Simulation summary

According to PBE+D3(BJ), WSTe (P3̄m1) has a computed direct band gap of 1.518 eV. At the PBEsol level, a (111) film of In (indium) (ca. 9 Å thick, outermost indium exchanged for silver) shows a density of states within about 0.2 eV of the Fermi energy of 0.362 states/eV per atom.